DFT results

Pt2Pd7 (P-62m), (10-10) surface, 13.1 Å film | HISS | D(E) averaged from about 0.2 eV below to about 0.2 eV above E_F: 0.907 states/eV per atom
rhombohedral ordered Mg0.4Zn0.6S0.4Te0.6 (R3m) | DFT-LDA | m_e*: 0.16 m₀
AuPb3 (I-42m), (110) surface, 8.5 Å film | PET-OMAD-S (machine-learned potential) | surface energy per unit area: 0.44 J m-2
monoclinic ordered YSc1.5Al0.5N3 (C2), Zr_{Sc} (site 2 of 3), substitution level 1/12 | DFT (PBEsol) | ΔE_sub: -0.29 eV
Sr2CaAl7 (P-4m2) | r2SCAN meta-GGA | cell volume per atom: 24.6 Å³/atom
orthorhombic ordered CaPdAs0.25P0.75 (Fmm2) | r2SCAN meta-GGA | average distance between P and its 3 nearest neighbours: 2.349 angstrom
rhombohedral NiAgCu2 (R-3m) | DFT (PBEsol) | lattice parameter a: 2.629 angstrom | c: 25.13 angstrom | crystal density: 9.726 g cm⁻³ | average distance from each atom to its closest neighbor: 2.504 angstrom | shortest interatomic distance: 2.462 angstrom
GeSi2 (Pm), Sb substituting for Si (site 4 of 8), 1 in 16 | r2SCAN meta-GGA (remark: doubtful) | ΔE_sub: 1.06 eV
orthorhombic MgZr3N (Cmcm), N_{i}^{0}, 30 atoms per supercell | vdW-DF-cx | D(E) averaged from about 0.4 eV below to about 0.4 eV above E_F: 0.631 states/eV per atom
tetragonal Sr2NiH5 (I4mm) | r2SCAN meta-GGA | formation energy per atom: -0.52 eV per atom
ordered Hf0.5Zr0.25Ti0.25Te2, Vac_{Hf}^{0} in a sheet, 36 atoms per supercell | TM | electron work function: 5.27 eV
monoclinic MgZn2Al3Sb3Te3 (Cm) | PET-OMat-S+D3(BJ) (machine-learned potential) | B_0: 49 GPa
orthorhombic Sc3CP (Cmcm), (110) face, 6.6 Å thick film | DFT (PBEsol) | surface energy per unit area: 1.85 J m-2
cubic Fe4PtPd (F-43m) | DFT (PBEsol) | lattice parameter a: 6.655 angstrom
tetragonal ordered Mg0.4Zn0.6S0.8Se0.2 (I-4m2), (100) face, 7.8 Å thick film | HSE12 | CBM depth below vacuum: 3.03 eV
ScIn3S6 (R3), Se substituting for S (site 2 of 2), 1 in 18 | PET-OMat-S (machine-learned potential) | ΔE_sub: 0.22 eV
monoclinic ordered Si0.5Ge0.25Sn0.25 (P2/m), (100) face, hydrogen-terminated film, 13.3 Å thick | r2SCAN meta-GGA | CBM depth below vacuum: 3.99 eV
monoclinic CaPt4Au8 (C2/m), Au_{i}^{0}, 26 atoms per supercell | MGGAC | D(E) averaged from about 0.4 eV below to about 0.4 eV above E_F: 0.372 states/eV per atom
trigonal K3Ta2FeO9 (P-3m1), Vac_{O}^{0} (next to 1 Fe and 1 Ta), 30 atoms per supercell | r2SCAN meta-GGA | cell spin magnetic moment: 8 μB | maximum site-projected spin moment: 3.104 μB
trigonal Nd2O2S (neodymium oxysulfide) (P-3m1), (11-20) face, 3.9 Å thick film | r2SCAN meta-GGA | valence band maximum below the vacuum level: 4.37 eV
Pt2SSeTe2 (P-3m1), As substituting for S, 1 in 6 | r²SCAN+D3(BJ) | D(E) averaged from about 0.4 eV below to about 0.4 eV above E_F: 0.333 states/eV per atom
orthorhombic Ba2Rh3PdSb4 (C222), Ge_{Sb} (site 2 of 3), substitution level 1/12 | r2SCAN meta-GGA | lattice parameter a: 6.643 angstrom | b-axis length: 6.680 angstrom | c: 10.48 angstrom | average of the 4 shortest interatomic distances from the doping site: 2.567 angstrom | relative change in mean atomic volume: -1.111 %
InAl2As3 (P3m1), neutral As vacancy (site 3 of 6), 36-atom cell | DFT (PBEsol) (remark: doubtful) | cell spin magnetic moment: 0.250 μB | maximum site-projected spin moment: 0.018 μB
monoclinic ordered HfS1.5Se0.5 (Pm), two-dimensional structure, 2L | DFT-LDA | CBM depth below vacuum: 5.39 eV
monoclinic ordered Hf0.5Ti0.5Se1.5Te0.5 (P21/m), In_{Ti}, substitution level 1/4 | r²SCAN+D3(BJ) | ΔE_sub: 2.60 eV
hexagonal LaCu2Ga3 (P6/mmm) | optPBE-vdW | D(E) averaged from about 0.4 eV below to about 0.4 eV above E_F: 0.344 states/eV per atom
monoclinic CdNb2O6 (cadmium metaniobate) (C2/m) | MS-PBEl | formation energy per atom: -2.32 eV per atom
monoclinic Cr2AgS4 (C2/m), (001) face, 15.8 Å thick film | HSE06 hybrid DFT | theoretical E_gap: 0.00 eV
tetragonal LaIrGa3 (I4mm), (100) face, 4.3 Å thick film | r2SCAN meta-GGA | average distance from each atom to its closest neighbor: 2.574 angstrom | distance between the top and bottom atomic planes of the slab: 2.969 angstrom | shortest interatomic distance: 2.467 angstrom
tetragonal Zr4CuGa (I422), Cu_{Zr}^{0}, 24 atoms per supercell | HSE06 hybrid DFT | D(E) averaged from about 0.4 eV below to about 0.4 eV above E_F: 0.715 states/eV per atom
orthorhombic La3PAs2 (Immm), (001) face, 19.3 Å thick film | BEEF-vdW | surface energy per unit area: 1.13 J m-2
tetragonal Ag2ZnSnS4 (silver zinc tin sulfide) (I-42m) | ωB97X | theoretical E_gap: 6.02 eV